* Hg4Mg4NP15Si8 (space group No. 1), gap: own, wavelength: 589, thickness: 500: r²SCAN with independent particles and r²SCANh's gap, where absorption reaches 1 per μm (remark: by direct transitions alone, 0.35 eV above the indirect gap) photon energy at which absorption reaches 1 per μm 2.34 eV
* HfS3Sn (space group No. 62), gap: HSE06, wavelength: 589, thickness: 500: r²SCAN+rVV10 with independent particles and HSE06's gap, where absorption reaches 1 per μm (remark: 0.49 eV above the gap) photon energy at which absorption reaches 1 per μm 2.16 eV
* rutile SnO2 (space group P42/mnm), gap: G0W0, wavelength: 589, thickness: 500: r²SCAN with independent particles and G0W0's gap, where absorption reaches 1 per μm (remark: 0.78 eV above the gap) photon energy at which absorption reaches 1 per μm 4.09 eV
* Na2NbO12P3Zn (space group No. 9), gap: HSE06, wavelength: 589, thickness: 500: r²SCAN with independent particles and HSE06's gap, where absorption reaches 1 per μm photon energy at which absorption reaches 1 per μm 4.15 eV
* O3ScV (space group No. 73), gap: HSE06, wavelength: 589, thickness: 500: r²SCAN+U with independent particles and HSE06's gap, where absorption reaches 1 per μm (remark: by direct transitions alone, 0.23 eV above the indirect gap) photon energy at which absorption reaches 1 per μm 2.77 eV
* CuAu-ordered GaAs0.5P0.5 (space group No. 115), gap: HSE06, wavelength: 589, thickness: 500: r²SCAN with independent particles and HSE06's gap, where absorption reaches 1 per μm (remark: by direct transitions alone, 0.14 eV above the indirect gap) photon energy at which absorption reaches 1 per μm 2.03 eV
* BaCuS3Y (space group No. 63), gap: HSE06, wavelength: 589, thickness: 500: r²SCAN with independent particles and HSE06's gap, where absorption reaches 1 per μm (remark: by direct transitions alone, 0.64 eV above the indirect gap) photon energy at which absorption reaches 1 per μm 2.75 eV
* spinel GeNi2O4, gap: HSE06, wavelength: 589, thickness: 500: r²SCAN with independent particles and HSE06's gap, where absorption reaches 1 per μm (remark: 0.36 eV above the gap) photon energy at which absorption reaches 1 per μm 4.24 eV
* CoLi2O4Si (space group No. 31), gap: HSE06, wavelength: 589, thickness: 500: r²SCAN+U with independent particles and HSE06's gap, where absorption reaches 1 per μm photon energy at which absorption reaches 1 per μm 5.11 eV
* Sr3(BO3)P (space group P63/mmc), gap: HSE06, wavelength: 589, thickness: 500: r²SCAN with independent particles and HSE06's gap, where absorption reaches 1 per μm (remark: by direct transitions alone, 0.46 eV above the indirect gap) photon energy at which absorption reaches 1 per μm 3.38 eV
* AgInS2 (space group Pna21), gap: HSE06, wavelength: 589, thickness: 500: r²SCAN with independent particles and HSE06's gap, where absorption reaches 1 per μm photon energy at which absorption reaches 1 per μm 1.68 eV